Q: What does PBEsol on HSE06 geometries give for a Cd–vacancy defect pair (CdGa–VN) in wurtzite gallium nitride (P6_3mc) (charge +1, spin 1/2, about Cs symmetry, nucleus: Ga with 4 N at 1.89 to 1.96 Å, 3.18 Å from the atom with the most spin) (remark: this charge is never the stable one; the sign means little, as η is near 1)?
A: The CQ(⁶⁹Ga) is -13.2 MHz.